LaLi3CSe in Cm, substitutional P on the Se site, 1 in 4; PBE+D3(BJ); substitution energy E_sub: 1.83 eV
AlGa3O6 in Cm; MACE-MPA-0 (machine-learned potential); ΔH_f: -2.29 eV per atom
PtHfS2Se2(110) surface in Imm2, 5.3 Å film; HSE06+D3(BJ)-ATM; theoretical minimum direct band gap: 0.916 eV
SnGe13Si2 in P3m1, neutral Sn vacancy, 64-atom cell; DFT (r2SCAN) (remark: doubtful: the moment doesn't fit the electron count, so bands are partly filled on this k-mesh); total magnetic moment per cell: 1.556 Bohr magnetons; largest local spin magnetic moment μ_spin: 0.166 Bohr magnetons
Si2CGe(010) surface in Cm, 6.8 Å film; DFT (PBEsol); conduction band minimum below the vacuum level: 4.72 eV
VTiTe4 in P2/m, nanosheet, 2 layers; rVV10; N(E) within ~0.2 eV of E_F: 0.564 states/eV per atom; spin polarization P close to the Fermi level: 50.29 %; largest local spin magnetic moment μ_spin: 1.353 Bohr magnetons
AlIn3O6 in R3; DFT (PBEsol) (remark: doubtful); m_h* (harmonic average over directions): 2.471 mₑ
CdPbCs2Cl6 in P4/mmm; PET-OMat-S (machine-learned potential); mean atomic volume: 33.9 Å^3/atom
rutile GeO2 in P42/mnm, (100) surface, 17.7 Å film; PBE+D3(BJ); conduction band minimum below the vacuum level: 6.32 eV
MoTaN(100) surface in P4/nmm, 6.2 Å film; DFT (PBE); surface energy γ: 3.05 J/m²
Ga2SbBi in R3m, (11-20) surface, 8.9 Å film; DFT (PBEsol) (remark: doubtful: it includes the strain energy of another functional's geometry); surface energy γ: 0.47 J/m²
SnSi5Ge5C in Pm; SCAN (remark: doubtful: it includes the strain energy of another functional's geometry); alloy formation enthalpy from the Pm parent compounds SnSi5Ge6 and SnSi5C6: 177.1 meV/atom
hexagonal GaInO3(10-10) surface, 5.8 Å film; HSE06@PBE; theoretical minimum direct band gap: 2.874 eV; vs expt.: bulk GaInO3 (β-Ga2O3 type, C2/m): band gap = 3.3 eV (approximate)
Ag4Na4Se2TeS in I4mm; PW91 (remark: doubtful: the gap is so narrow that the bands may be inverted); effective mass of electrons: 0.07 mₑ
ScGa3Al2N6 in P3m1, Sn substituting for Al (site 2 of 2), 25% Sn; HSE03; theoretical largest energy gap near the Fermi level: 1.077 eV; theoretical electronic gap between occupied and empty levels: 0.000 eV
B1 strontium oxide(001) surface, 10.4 Å film; DFT (PBEsol) (remark: doubtful: it includes the strain energy of another functional's geometry); surface energy γ: 0.60 J/m²
MoTiC2 in P-6m2; DFT (PBEsol); cell length a: 3.569 angstrom; unit-cell parameter c: 4.235 angstrom; D_calc: 5.966 g/cm^3; mean NN distance: 2.060 angstrom; shortest nearest-neighbor distance: 2.060 angstrom
CuPt-ordered AlGaAs2 in R3m, substitutional Te on the As site (next to 1 Al and 3 Ga), 1 in 14; PET-OMat-S (machine-learned potential); substitution energy E_sub: 0.40 eV
Mg6ZnCdS8 in P-1; DFT (r2SCAN); ΔH_f: -1.42 eV per atom
GeSiO4(010) surface in Cmmm, 9.2 Å film; DFT (PBEsol); surface energy γ: 1.24 J/m²
zinc blende SiGe(110) surface, 11.7 Å film, hydrogen-capped; GLLB-SC; theoretical minimum direct band gap: 1.554 eV
Hg4Te3Se in P-43m; DFT (LDA); mean atomic volume: 32.3 Å^3/atom
Zn4CdMgO6 in R3, neutral Zn vacancy (site 1 of 2), 24-atom cell; DFT (LDA); average outward movement of the atoms coordinating the defect site: 0.337 angstrom; displacement d_max of the most displaced host atom: 0.424 angstrom
CdBr2 (cadmium bromide), substitutional Au on the Cd site in a sheet, 1 in 12; DFT (PBE); ionization potential (IP): 6.21 eV